First-principles data

Formula  Symmetry  System  Theory  Remark  Result  measured
Mo$_{2}$RhCo  Pmmm  +2.4% uniaxial strain along [001]  PET-MAD-S 1.6 (machine-learned potential)  without LO-TO splitting  highest optical phonon frequency at Γ 234 cm^-1  -
monoclinic Be$_{3}$PbTeSSe$_{2}$  Cm, no. 8  -  MS2  doubtful: it includes the strain energy of another functional's geometry  formation enthalpy -0.5 eV per atom  -
TaZrVN$_{3}$  P$\bar{6}$  -  BEEF-vdW  -  volume 11 Å3/atom  -
GeO$_{2}$  P1  -  DFT-PBEsol  -  Debye temperature from elastic constants 213.6 K  GeO2 (amorphous): Debye temperature = 309 K (low-temperature limit)